First-principles data

DFT (r2SCAN) predicts that La8CuGa2 [C2/m] has a field gradient Vzz (Cu) of -1.48 ×10²¹ V/m², a field gradient's asymmetry (Cu) of 0.71, a quadrupole coupling size (Cu) of 7.88 MHz, a highest NQR line (Cu) of 4.26 MHz, a field gradient Vzz (Ga) of -2.61 ×10²¹ V/m² and a field gradient's asymmetry (Ga) of 0.74.
r2SCAN+rVV10 predicts that Tl3AsSeS3 [P63] has a field gradient Vzz (Tl) of -14.6 ×10²¹ V/m², a field gradient's asymmetry (Tl) of 0.56, a field gradient Vzz (As) of 0.047 ×10²¹ V/m², a field gradient's asymmetry (As) of 0.00, a quadrupole coupling size (As) of 0.354 MHz and a highest NQR line (As) of 0.177 MHz.